Simulation summary

[LDA] Al-Cu compound Al₂Cu [C2/m]: ΔEf = -0.09 eV per atom [experiment: Al2Cu (θ, I4/mcm): formation enthalpy -40.2 kJ/mol]
[SevenNet-0 (machine-learned potential)] copper barium hydride (CuBaH₃) [Pm3̄m]: ΔEf = -0.29 eV per atom
[rev-vdW-DF2] molybdenum rhenium sulfide (MoReS₄) [R3m]: ΔEf = -0.71 eV per atom
[LDA] Cd5S3Se2 [I-4m2]: ΔEf = -0.61 eV per atom
[WC] bismuth antimonide (BiSb) [R3m] (remark: doubtful: it includes the strain energy of another functional's geometry): ΔEf = 0.01 eV per atom
[PET-OMAD-S+D3(BJ) (machine-learned potential)] CsBa2AsBr2 [P-6m2]: ΔEf = -1.73 eV per atom
[PBE+U] sodium cobalt aluminum fluoride (NaCoAlF₆) [P321]: ΔEf = -3.18 eV per atom
[PET-MAD-S 1.6 (machine-learned potential)] Hg₂MgSe₂Te [Immm]: ΔEf = -0.46 eV per atom
[PBEsol] copper nickel tin sulfide (Cu₂NiSnS₄) [Fmm2]: ΔEf = -0.36 eV per atom
[LDA] CoAl [Pmm2], started as Pm (remark: doubtful: it includes the strain energy of another functional's geometry): ΔEf = -0.30 eV per atom [experiment: CoAl (Pm-3m): formation enthalpy -26.4 kcal/mol (298 K)]
[PBEsol+D3(BJ)] Ga₃NPAs [Imm2] (remark: doubtful: it includes the strain energy of another functional's geometry): ΔEf = -0.26 eV per atom
[PET-OMat-S (machine-learned potential)] Fe-Pt-Pd compound Fe₂Pt₃Pd₃ [P4̄m2]: ΔEf = -0.17 eV per atom
[WC] Zn5HgS6 [P3m1] (remark: doubtful: it includes the strain energy of another functional's geometry): ΔEf = -0.68 eV per atom
[PBEsol] tantalum niobium phosphide (TaNbP₂) [P6̄]: ΔEf = -0.46 eV per atom
[PBE+SOC] gallium aluminum antimonide (Ga₂AlSb₃) [P3m1] (remark: doubtful: it includes the strain energy of another functional's geometry): ΔEf = -0.16 eV per atom
[PBE] MoPb2 [P6222] (remark: doubtful: it includes the strain energy of another functional's geometry): ΔEf = 0.76 eV per atom